First-principles data

Cd$_{3}$Te$_{2}$S in Cc; r2SCAN with independent particles and HSE06's gap; spread in the absorption edge across light polarizations 0.14 eV; high-frequency dielectric constant ε$_{∞}$ in the independent-particle approximation 6.63; photovoltaic efficiency limit for an absorber thickness of 500 nm 26.7 %; optical absorption coefficient α at 589 nm 4.10 per μm
monoclinic yttrium oxide hydroxide; r2SCAN; net magnetic moment μ 0.00 μ_B/atom